Formula & Space group & Functional & Theoretical bandgap energy [eV] \\
\hline
CuKSSe$_2$Ti & P2$_1$/m, #11 & hybrid DFT (HSE06) & 0.60 \\
CuMo$_{12}$O$_{48}$Zn$_{11}$ & P1, #1 & hybrid DFT (HSE06) & 4.05 \\